{"formula": "TiAu2", "sg": "I4/mmm, tetragonal", "xc": "r²SCAN", "net magnetic moment μ [μB/atom]": 0.00}
{"formula": "La4As2O9", "sg": "P1, triclinic", "xc": "r2SCANh", "computed bandgap energy [eV]": 3.94}
{"formula": "ZnBe2Te3", "sg": "Cc, monoclinic", "xc": "Slack's formula on r2SCAN+rVV10's elastic constants", "Slack-model lattice thermal conductivity κ_L at room temperature [W m-1 K-1]": 5.4}
{"formula": "ErRh2B2C", "sg": "I4/mmm", "xc": "r²SCAN", "compression modulus [GPa]": 218}
{"formula": "LiBi3S5", "sg": "C2/m, monoclinic", "xc": "r2SCAN+rVV10", "formation energy per atom [eV atom⁻¹]": -0.64}
{"formula": "aragonite-type lanthanum borate", "xc": "Boltzmann equation in r2SCAN", "fraction of the phonon thermal conductivity carried by interband tunneling at room temperature (r2SCAN BTE) [%]": 7.27, "κ_ph anisotropy ratio (max/min, 300 K, r2SCAN-BTE)": 1.01, "lowest directional κ_L at room temperature (r2SCAN, phonon BTE) [W m-1 K-1]": 4.07, "r2SCAN BTE mode-averaged phonon linewidth normalized by frequency at room temperature [%]": 2.24, "κ_l,avg at room temperature (r²SCAN) [W m-1 K-1]": 4.09}
{"formula": "Th2GeBr2", "sg": "R-3m", "xc": "rev-vdW-DF2", "formation energy per atom [eV atom⁻¹]": -1.27}
{"formula": "CdZrN2", "sg": "P3m1, trigonal", "case": "(20-21) surface plane", "xc": "r²SCAN", "E_surf [J/m²]": 1.47}
{"formula": "NaInTi(PO4)2(SO4)", "sg": "Cc", "xc": "r²SCAN", "formation energy per atom [eV atom⁻¹]": -2.30}
{"formula": "chalcopyrite AgGaS2", "sg": "I-42d", "xc": "strained cells' stresses (r2SCAN)", "longitudinal elastic constant c_l (input to AMSET) [GPa]": 95}
{"formula": "Y3Cu5", "sg": "Cmcm", "xc": "r2SCAN, Reuss's bound at 300 K", "Reuss bulk modulus K_R at room temperature (r2SCAN) [GPa]": 67.5}
{"formula": "WFe", "sg": "Pm-3m", "xc": "r2SCAN, from the optical spectrum", "ħω_p (Drude) [eV]": 4.54}
{"formula": "LaInO", "sg": "P4/nmm", "case": "temperature: 300", "xc": "Boltzmann equation in r2SCAN", "r2SCAN BTE mode-averaged phonon linewidth normalized by frequency at room temperature [%]": 6.65, "fraction of the phonon thermal conductivity carried by interband tunneling at room temperature (r2SCAN BTE) [%]": 4.30}
{"formula": "K2CdO2", "sg": "Pbcn, orthorhombic", "xc": "r²SCAN", "formation energy per atom [eV atom⁻¹]": -1.30}
{"formula": "YCuTe2", "sg": "P2/m, monoclinic", "xc": "r2SCAN+rVV10", "atomic volume [A^3/atom]": 27.6}
{"formula": "BaMg5Sn2", "sg": "P4/mmm, tetragonal", "case": "spin-orbit: if heavy", "xc": "Eliashberg theory (on r2SCAN's linear response, with PBEsol's spin-orbit correction)", "superconducting transition temperature from isotropic Eliashberg theory [K]": 0.0, "anisotropic Eliashberg T_c (r2SCAN, with any spin-orbit correction) [K]": 0.0, "EPC constant λ": 0.32, "Allen-Dynes logarithmic average frequency ω_ln (r2SCAN, any SOC correction included) [meV]": 12.3, "γ (r2SCAN, with SOC correction if any) [mJ/(mol K²)]": 8.30, "λ × mean-squared phonon energy from r2SCAN (SOC correction included, if any) [meV²]": 93}
{"formula": "ordered Sn0.75Ge0.25O2", "sg": "P3_221, trigonal", "xc": "G0W0 with spin-orbit coupling", "computed bandgap energy [eV]": 4.56}
{"formula": "ordered Ga0.5Al0.5Sb", "sg": "I-42d, tetragonal", "xc": "HSE", "computed bandgap energy [eV]": 1.39}
{"formula": "Hf3Tc2In", "sg": "P4/mmm, tetragonal", "xc": "the bands' velocities (r2SCAN, with PBEsol's spin-orbit correction)", "plasma energy ħω_p (r2SCAN) [eV]": 3.68}
{"formula": "Sr(IO3)2·H2O", "sg": "P2_1/c, monoclinic", "case": "(1 1 -1) surface plane", "xc": "r²SCAN", "ionization energy [eV]": 6.95}
{"formula": "SrGa2Sb2O7", "sg": "R32, rhombohedral", "xc": "r²SCAN", "formation energy per atom [eV atom⁻¹]": -2.01}
{"formula": "CaAl2Si2-type BaMg2As2", "sg": "P-3m1", "xc": "r²SCAN", "net magnetic moment μ [μB/atom]": 0.00}
{"formula": "chalcopyrite-type ZGP", "xc": "r²SCAN", "theoretical density [g/cm³]": 4.17, "energy relative to the most stable decomposition products [meV/atom]": -40, "energy of cohesion [eV atom⁻¹]": 3.32, "measured": "density = 4.17 g/cm³ (chalcopyrite)"}
{"formula": "Sc3AsTe2", "sg": "C2/m", "xc": "r2SCAN+rVV10", "net magnetic moment μ [μB/atom]": 0.00}
{"formula": "Fe3Ir", "sg": "Fm-3m, cubic", "xc": "r²SCAN", "theoretical density [g/cm³]": 11.76, "energy relative to the most stable decomposition products [meV/atom]": 7, "energy of cohesion [eV atom⁻¹]": 5.43, "density of states at the Fermi level [per eV per atom]": 0.28}
{"formula": "Fe13Ti7O30", "sg": "P1", "case": "gap: HSE06, wavelength: 248, period: 100, width: 30, height: 150", "xc": "r2SCAN+U with the gap of HSE06, with independent particles", "index of refraction of the film at 248 nm": 2.45, "imaginary refractive index k of the film at 248 nm": 1.01}
{"formula": "AgBe2GaSe4", "sg": "I-42m", "case": "(101) surface", "xc": "r²SCAN", "E_surf [J/m²]": 0.46}
{"formula": "Lu2AuHg", "sg": "Fm-3m", "xc": "r2SCAN, from the optical spectrum", "ħω_p (Drude) [eV]": 5.87}
{"formula": "CdZn4S5", "sg": "P3m1", "xc": "HSE", "300 K lattice thermal conductivity (LTC) along a from the Peierls–Boltzmann equation using HSE06 [W m-1 K-1]": 14.20, "lattice thermal conductivity along the b axis at room temperature from the Boltzmann transport equation with HSE06 [W m-1 K-1]": 14.20, "phonon thermal conductivity along c at room temperature from Boltzmann transport calculations with the HSE06 hybrid functional [W m-1 K-1]": 8.30, "phonon mean free path at which the normalized cumulative κ_L reaches 0.5 (BTE with HSE06, T = 300 K) [nm]": 183.8, "average isotopically pure lattice thermal conductivity at room temperature (BTE, HSE06) [W m-1 K-1]": 12.93, "4ph share of the total scattering rate of heat-carrying phonons at room temperature (HSE06 phonon BTE) [%]": 20.0}
{"formula": "Cu2ZnSnTe2Se2", "sg": "C2, monoclinic", "xc": "Boltzmann equation in r2SCAN", "remark": "without scattering by electrons", "κ_ph anisotropy ratio (max/min, 300 K, r2SCAN-BTE)": 1.14, "lowest directional κ_L at room temperature (r2SCAN, phonon BTE) [W m-1 K-1]": 6.05, "κ_l,avg (300 K, phonon BTE, r2SCAN) [W m-1 K-1]": 6.50}
{"formula": "stannite Cu2HgGeTe4", "case": "temperature: 300", "xc": "Boltzmann equation in the hybrid HSE06", "remark": "k-mesh untested", "average lattice thermal conductivity at room temperature from the Boltzmann transport equation (HSE06) [W m-1 K-1]": 2.67, "κ_L along the lowest-κ direction at room temperature (HSE06, BTE) [W m-1 K-1]": 2.29, "κ_L,max/κ_L,min at room temperature (HSE06, BTE)": 1.25}
{"formula": "LaMoO3", "sg": "Pnma", "case": "temperature: 300", "xc": "r2SCAN+U", "remark": "without scattering by spins", "phonon thermal conductivity κ_ph in the direction where it is highest, from the Boltzmann equation with r2SCAN+U at room temperature [W m-1 K-1]": 5.37, "average lattice thermal conductivity of the isotopically pure crystal at room temperature (BTE, r2SCAN+U) [W m-1 K-1]": 5.24, "a-axis lattice thermal conductivity κ_lat at room temperature (r2SCAN+U, phonon BTE) [W m-1 K-1]": 5.26, "b-axis κ_L at room temperature from the phonon BTE with r2SCAN+U [W m-1 K-1]": 4.95, "lattice thermal conductivity along the c axis at room temperature (BTE, r2SCAN+U) [W m-1 K-1]": 5.37}